Computed values

formula, symmetry, functional, result
tetragonal strontium tin sulfide Sr4SnS5, #79, r²SCAN+rVV10, average electron effective mass 0.46 m0
cubic calcium phosphide, #206, r²SCAN+rVV10, bulk modulus B0 44 GPa
monoclinic TlAg(SO4)2, #12, HSE, calculated E_gap 2.49 eV
monoclinic barium phosphide Ba5P, #12, r²SCAN, Ba 5d contribution to N(EF) in states per eV per Ba atom 0.66; P 3p contribution to N(EF) in states per eV per P atom 0.14
monoclinic Mg8PdAg2 intermetallic, #12, r²SCAN, real part of the dielectric function at 633 nm -19; absorptive part ε2 of the complex permittivity for 633 nm light 21
tetragonal TiTa5Nb2 intermetallic, #139, r²SCAN, Ti 3d contribution to N(EF) in states per eV per Ti atom 1.86; Ta 5d contribution to N(EF) in states per eV per Ta atom 1.10; Nb 4d contribution to N(EF) in states per eV per Nb atom 0.98
tetragonal LaPoCl, #129, r²SCAN+rVV10 shifted to the HSE06 gap, calculated onset–gap separation (E_onset − E_gap) 0.43 eV; direct absorption onset at α = 10 μm⁻¹ 2.38 eV; direct-transition absorption coefficient α(589 nm) 4.7 per μm; ideal solar conversion efficiency of a 0.5 micron thick PV cell without phonon-assisted absorption 20.7 %
triclinic C24H20BrNO3, #1, r²SCAN+rVV10, average electron effective mass 4.80 m0